Calculated properties

Q: What does HSE06 give for a Mn_Sc center (3-fold site) in Ge3S3Sc2Te3 in R3m, No. 160 (sublattice concentration 1/6)?
A: The total magnetic moment per cell is 4.46 Bohr magnetons and the maximum atom-resolved spin moment is 4.478 Bohr magnetons.